DFT results

LDA gives Bi₄S₃Te₃ (#160) (+1% uniaxial strain along [1-100]) (remark: doubtful: the gap is so narrow that the bands may be inverted) a me* of 0.22 m_0.